Compound; Space group; System; Functional; Average nearest-neighbor distance ⟨dNN⟩ [Å]; ⟨d⟩ from the Ca site to its 12 NNs [Å]
CaSn2Pb; P4/mmm; at the lattice parameters of LaSn2Pb; DFT-PBE; 3.444; 3.445